DFT results

Within r2SCAN, Bi2CaO8Ru (P2/m) is found to have a single-crystal elastic constant C44 of 61.9 GPa, a single-crystal elastic constant C55 of 147 GPa, a single-crystal elastic constant C66 of 59.9 GPa, a single-crystal elastic constant C15 of -2.1 GPa, a single-crystal elastic constant C25 of -5.6 GPa and a single-crystal elastic constant C35 of 4.3 GPa. Within r2SCAN, Mg2S4Si (I-42m) is found to have a single-crystal elastic constant C11 of 59.9 GPa, a single-crystal elastic constant C12 of 25.3 GPa, a single-crystal elastic constant C13 of 34.3 GPa, a single-crystal elastic constant C33 of 45.2 GPa, a single-crystal elastic constant C44 of 24.8 GPa and a single-crystal elastic constant C66 of 17.4 GPa. Within r2SCAN, LiBS2O8 (Pc) is found to have a single-crystal elastic constant C46 of 0.3 GPa. Sr6BiSb2As (P21/c) was studied in r2SCAN+rVV10, where its single-crystal elastic constant C44 equals 11.9 GPa, its single-crystal elastic constant C55 equals 6.5 GPa, its single-crystal elastic constant C66 equals 15.3 GPa, its single-crystal elastic constant C15 equals -1.8 GPa, its single-crystal elastic constant C25 equals -3.7 GPa and its single-crystal elastic constant C35 equals 0.3 GPa. Within r2SCAN, elpasolite-type K2NaGaF6 (Fm-3m) is found to have a single-crystal elastic constant C11 of 106 GPa, a single-crystal elastic constant C12 of 26.1 GPa and a single-crystal elastic constant C44 of 26.4 GPa. Within r2SCAN, ordered In0.5Ga0.5N (Pmc2_1) is found to have a single-crystal elastic constant C11 of 274 GPa, a single-crystal elastic constant C12 of 116 GPa, a single-crystal elastic constant C13 of 92.3 GPa, a single-crystal elastic constant C22 of 283 GPa, a single-crystal elastic constant C23 of 102 GPa and a single-crystal elastic constant C33 of 306 GPa. Within r2SCAN, Ba2ScHO3 (I4mm) is found to have a single-crystal elastic constant C11 of 162 GPa, a single-crystal elastic constant C12 of 57.1 GPa, a single-crystal elastic constant C13 of 46.2 GPa, a single-crystal elastic constant C33 of 117 GPa, a single-crystal elastic constant C44 of 31.4 GPa and a single-crystal elastic constant C66 of 67.6 GPa. Within r2SCAN+U, BCoO3 (P-1) is found to have a single-crystal elastic constant C11 of 132 GPa, a single-crystal elastic constant C12 of 68.6 GPa, a single-crystal elastic constant C13 of 63.7 GPa, a single-crystal elastic constant C22 of 152 GPa, a single-crystal elastic constant C23 of 44.1 GPa and a single-crystal elastic constant C33 of 156 GPa. Ca(H2PO2)2 (C2/c) was studied in r2SCAN+rVV10, where its single-crystal elastic constant C11 equals 22.6 GPa, its single-crystal elastic constant C12 equals 18.8 GPa, its single-crystal elastic constant C13 equals 15.4 GPa, its single-crystal elastic constant C22 equals 58.0 GPa, its single-crystal elastic constant C23 equals 14.1 GPa and its single-crystal elastic constant C33 equals 36.0 GPa. Within r2SCAN, Sc2NbRu3 (Cmmm) is found to have a single-crystal elastic constant C44 of 77.2 GPa, a single-crystal elastic constant C55 of 72.1 GPa and a single-crystal elastic constant C66 of 119 GPa. Within r2SCAN+rVV10, Br5Ca4P (C2/m) is found to have a single-crystal elastic constant C11 of 67.5 GPa, a single-crystal elastic constant C12 of 10.6 GPa, a single-crystal elastic constant C13 of 9.4 GPa, a single-crystal elastic constant C22 of 60.4 GPa, a single-crystal elastic constant C23 of 17.4 GPa and a single-crystal elastic constant C33 of 41.7 GPa. Within r2SCAN+rVV10, BiCuO2 (P2_1/m) is found to have a single-crystal elastic constant C44 of 29.1 GPa, a single-crystal elastic constant C55 of 25.0 GPa, a single-crystal elastic constant C66 of 21.9 GPa, a single-crystal elastic constant C15 of 15.3 GPa, a single-crystal elastic constant C25 of -6.1 GPa and a single-crystal elastic constant C35 of -16.3 GPa. As2CoTi3Zr3 (P-62m) was studied in r2SCAN, where its single-crystal elastic constant C11 equals 235 GPa, its single-crystal elastic constant C12 equals 89.0 GPa, its single-crystal elastic constant C13 equals 111 GPa, its single-crystal elastic constant C33 equals 195 GPa and its single-crystal elastic constant C44 equals 106 GPa. Within r2SCAN, AuPdY2 (P2_1/m) is found to have a single-crystal elastic constant C46 of -0.9 GPa. calcium carbonate (CaCO3) (P321) was studied in r2SCAN, where its single-crystal elastic constant C11 equals 152 GPa, its single-crystal elastic constant C12 equals 66.2 GPa, its single-crystal elastic constant C13 equals 58.6 GPa, its single-crystal elastic constant C33 equals 96.7 GPa, its single-crystal elastic constant C44 equals 24.3 GPa and its single-crystal elastic constant C14 equals 18.0 GPa. CsRb3Ag2Sb2 (Pm) was studied in r2SCAN+rVV10, where its single-crystal elastic constant C44 equals 14.3 GPa, its single-crystal elastic constant C55 equals 11.0 GPa, its single-crystal elastic constant C66 equals 7.3 GPa, its single-crystal elastic constant C15 equals -3.9 GPa, its single-crystal elastic constant C25 equals 5.0 GPa and its single-crystal elastic constant C35 equals 1.2 GPa.